Calculated properties

Formula, Space group, Theory, Result
MgCdTe2, P-4m2, r2SCAN+rVV10, ρ_calc 4.79 g/cm³; signed distance to the hull of all other phases (positive above) 3 meV per atom; cohesive energy 2.81 eV/atom
Fe2Ni3, I4/mmm, "r2SCAN, Reuss's bound at 300 K", r2SCAN Reuss-averaged bulk modulus at 300 K 188.8 GPa